DFT results

ordered BiSb$_3$Se$_{0.5}$S$_{0.5}$Te$_5$ (Pm, #6) / PBE+D3 (remark: doubtful: it includes the strain energy of another functional's geometry) / excess enthalpy over a mechanical mixture of Cm BiSb$_3$SeTe$_5$ and Cm BiSb$_3$STe$_5$: 1.415 meV/atom